Calculations on TiNbRu4 intermetallic (space group F-43m) with MACE-MPA-0 (machine-learned potential) (remark: without LO-TO splitting) yield a highest-frequency Γ mode without LO–TO splitting of 313 cm^-1.
Calculations on rutile NiF2 (space group P42/mnm) with PBEsol+U yield a maximum local spin moment of 1.793 μ_B. In the lab, it shows an ordered moment of 2 μB (tetragonal, for Ni, 23 K).
With DFT-PBE, we obtain for SrZrFe4 intermetallic (space group F-43m) (treated as non-magnetic) a mean atomic volume of 15.1 Å³/atom.
Calculations on BaIrO3 (space group Pm-3m) with CHGNet 0.3.0 (machine-learned potential) yield an aggregate compressional wave velocity V_P of 4.880 km/s, an aggregate shear-wave velocity V_S of 2.008 km/s and a Debye temperature (elastic) of 283.2 K. Measurements on BaIrO3 (3C) find a Debye temperature of 335 K (calorimetric, low-temperature specific heat).